crystal  space group  system  functional  remark  result
(110)-oriented Sc3Rh2Ag surface  P4/mmm, tetragonal  9.0 Å thick  r2SCAN+D3(BJ)-ATM  -  average DOS within approximately ±0.2 eV of the Fermi level 0.626 states/eV per atom
La4CoSnBi  P21/m, monoclinic  neutral lanthanum vacancy defect (v_La) (next to 2 Bi, 1 Co, 4 La and 3 Sn), 28-atom cell, μi = μi(pure element)  MACE-MPA-0 (machine-learned potential)  -  formation enthalpy 2.60 eV
(010)-oriented Mo2RuTe4 surface  P-1, triclinic  13.9 Å thick  SCAN+rVV10  -  ionization potential (IP) 4.83 eV
Pd2TeSe6  P-31m  (11-20) surface, 13.4 Å film  HSE12s  -  conduction band minimum below the vacuum level 4.85 eV
(110)-oriented RhAuCu2 surface  P4/mmm, tetragonal  3.9 Å thick  rVV10  -  average DOS within approximately ±0.2 eV of the Fermi level 1.452 states/eV per atom
TaWSi4  C2/m  neutral Ta vacancy, 36-atom cell, from the pure elements  r2SCAN-L  doubtful: it includes the strain energy of another functional's geometry  formation enthalpy 4.11 eV
(110)-oriented ZrTaRu surface  I4mm, tetragonal  11.3 Å thick  r²SCAN  -  electron work function 4.06 eV
(0001)-oriented Rh4NiSi2 surface  R-3m, rhombohedral  13.1 Å thick  HSE  -  average DOS within approximately ±0.2 eV of the Fermi level 0.293 states/eV per atom; spin polarisation in the vicinity of the Fermi level 12.53 %; largest local magnetic moment (spin contribution) 1.300 Bohr magnetons
VMo4  R-3m  Zr substituting for V, 1 in 7  GGA-PBEsol  doubtful  ΔE_sub 0.50 eV
(010)-oriented Pt3Ni2Al surface  Cmmm, orthorhombic  5.8 Å thick  HSE  doubtful  electron work function 4.83 eV
LaOH  R-3m  -  HSE  -  calculated minimum direct band gap 4.817 eV
BaSrBi  P4/nmm, tetragonal  -  PET-OMat-S (machine-learned potential)  -  bulk modulus 21 GPa
(110)-oriented Rh2Sn surface  Pnma, orthorhombic  8.4 Å thick  HSE  -  calculated band-gap energy 0.00 eV
MgAu14Cu  P4/mmm, tetragonal  zinc at the gold position (Zn_Au) (site 4 of 5), 1 out of 28  GGA-PBEsol  -  average DOS within approximately ±0.4 eV of the Fermi level 0.297 states/eV per atom
SiTe  Cmc21, orthorhombic  sheet, 1 layer thick  rev-vdW-DF2  -  ionization potential (IP) 4.40 eV
RhTeBr  P21/m, monoclinic  sheet, 2L  HSE12s  -  ionization potential (IP) 6.50 eV